DFT results

formula, case, functional, result
Bi solute occupying a host-atom site in the Σ5 (310)/[001] symmetric tilt GB of fcc Cu, "1 Bi atom per 0.20 nm² of GB, loaded normal to the GB at 0 K, lateral dimensions fixed, 40-site bicrystal, minimum width 3.6 Å, GB spacing 12 Å, strain relative to the clean bicrystal length, tension positive", RPBE, normal stress (at 0% strain) -6.4 GPa; normal stress (at 3% strain) -1.9 GPa; normal stress (at 6% strain) 1.8 GPa; normal stress (at 9% strain) 4.7 GPa; normal stress (at 12% strain) 6.9 GPa; normal stress (at 15% strain) 8.6 GPa
perfect crystal of bcc Mo, "tension normal to (111) at 0 K, lateral lattice fixed, no shear, smallest cell so no slip is possible, tensile stress positive", DFT (r2SCAN), normal stress (at 33.75% strain) 45.2 GPa; normal stress (at 34.5% strain) 45.1 GPa; normal stress (at 36% strain) 44.9 GPa; normal stress (at 39% strain) 44.6 GPa; normal stress (at 42% strain) 44.5 GPa
interstitial O at the Σ9 (114)[1-10] symmetric tilt grain boundary in bcc W, "one O atom per 0.21 nm² of boundary, pulled along its normal at 0 K with the lateral lattice held, 34-site bicrystal 4.5 Å across at its narrowest with boundaries 13 Å apart, strain counted from the clean bicrystal's length, tension positive", DFT (r2SCAN), normal stress (at 14.25% strain) 27.7 GPa
Hg substituting for Al at the Σ7 (321)[-111] symmetric tilt grain boundary in fcc Al, "1 Hg atom per 0.30 nm² of GB, loaded normal to the GB at 0 K, lateral dimensions fixed, 52-site bicrystal, minimum width 4.9 Å, GB spacing 14 Å, strain relative to the clean bicrystal length, tension positive", DFT-PBEsol, normal stress (at 0% strain) -0.9 GPa; normal stress (at 3% strain) 2.0 GPa; normal stress (at 6% strain) 4.2 GPa; normal stress (at 9% strain) 5.7 GPa; normal stress (at 12% strain) 6.9 GPa; normal stress (at 15% strain) 7.8 GPa